{"formula": "K2YAsO4", "sg": "P2/m", "xc": "r²SCAN", "K-site bond length averaged over the 6 nearest neighbours [Å]": 2.734}
{"formula": "K5Br4I", "sg": "C2/m", "xc": "r²SCAN", "K-site bond length averaged over the 6 nearest neighbours [Å]": 3.355}